| Formula | Space group | System | Method | Remark | Result |
|---|---|---|---|---|---|
| cation-ordered rock salt NbLi<sub>3</sub>O<sub>4</sub> | - | substitutional cadmium impurity at the lithium site, site fraction 1/12 | HISS | - | calculated largest eigenvalue gap in the neighborhood of the Fermi level 3.093 eV; calculated E<sub>gap</sub> (HOMO-LUMO) 2.371 eV; total spin moment per cell 1 μB; maximum atom-resolved spin moment 0.503 μB |
| In<sub>2</sub>PdIrBa(100) surface | P4/nmm | film 7.0 angstroms in thickness | r2SCAN+SOC | doubtful: it includes the strain energy of another functional's geometry | surface energy γ 0.87 J/m² |
| NiCoFe(001) surface | Pnma | film 7.4 angstroms in thickness | HSE06 hybrid DFT | doubtful: it includes the strain energy of another functional's geometry | surface energy γ 1.52 J/m² |
| HgNa<sub>2</sub>K<sub>2</sub>As<sub>2</sub>(11-20) surface | R-3m | film 10.6 angstroms in thickness | DFT-LDA | - | electron affinity (EA) 2.92 eV |
| Ta4FeRh | P4/mcc | (101) surface, 5.9 Å film | HSE06 hybrid DFT | - | calculated bandgap energy 0.00 eV |
| Bi<sub>2</sub>SbTe(10-10) surface | R-3m | film 8.0 angstroms in thickness | HISS | doubtful | N(E) within ~0.2 eV of E<sub>F</sub> 0.370 states/eV per atom |
| NiCuO<sub>2</sub> | - | (100) film, around 7 Å in thickness, indices relative to the ordered structure's axes, outermost Cu exchanged for Na | DFT (PBEsol) | - | work function φ 4.62 eV |
| Y2VAsO8 | I-4 | - | DFT (PBEsol) | - | mean atomic volume 11.6 Å³ per atom |
| InPdPtY | P6<sub>3</sub>mc | neutral missing platinum atom, 32-atom cell, chemical potentials of the pure elements | r2SCAN+SOC | doubtful: it includes the strain energy of another functional's geometry | formation energy 2.07 eV |
| Sn<sub>4</sub>Zn<sub>6</sub>Mg<sub>2</sub>SO<sub>15</sub> | Cm | - | HSE06 hybrid DFT | - | cell length a 10.69 Å; lattice constant b 6.263 Å; unit-cell edge length c 10.80 Å |
| Nb3Pd | Cmmm | (010) surface, 8.7 Å film | r2SCAN meta-GGA | - | mean nearest-neighbour distance 2.737 Å; distance between the top and bottom atomic planes of the slab 6.611 Å; shortest interatomic contact 2.724 Å |
| ordered Hf<sub>0.8</sub>Ti<sub>0.2</sub>C(100) surface | I4/m | film 3.6 angstroms in thickness | SG4 | - | calculated bandgap energy 0.00 eV |
| Al<sub>4</sub>InZn<sub>3</sub>Sr<sub>2</sub> | P-4m2 | neutral missing zinc atom (4-fold site), supercell size: 30 atoms | BEEF-vdW | - | N(E) within ~0.4 eV of E<sub>F</sub> 0.365 states/eV per atom |
| ordered Hf<sub>0.5</sub>Ti<sub>0.25</sub>Zr<sub>0.25</sub>O<sub>2</sub> | I-4 | - | HSE06 hybrid DFT | doubtful: it includes the strain energy of another functional's geometry | mixing enthalpy with respect to I-42m Hf<sub>3</sub>ZrO<sub>8</sub> and I-42m Ti<sub>3</sub>ZrO<sub>8</sub> -29.31 meV per atom |
| Cd<sub>5</sub>PbS<sub>2</sub>Se<sub>4</sub> | Cm | neutral hydrogen at an interstitial site, 36-atom cell, chemical potentials of the pure elements | HSE06 hybrid DFT | doubtful: it includes the strain energy of another functional's geometry | formation energy 1.45 eV |
| MoV<sub>2</sub>Se<sub>6</sub> | C2/m | - | PBEsol+DMFT | - | largest persistent d-electron local moment in the paramagnet 0.199 μB; maximum equal-time d-shell moment 1.824 μB; quasiparticle mass enhancement factor m*/m<sub>b</sub> 1.192 |